Calculated properties

SiAl (Cmmm, #65), in the unit cell of GeAl; GGA-PBEsol; average DOS within approximately ±0.2 eV of the Fermi level: 0.468 states/eV per atom; avg. Fermi velocity v_F: 13.46 10⁵ m/s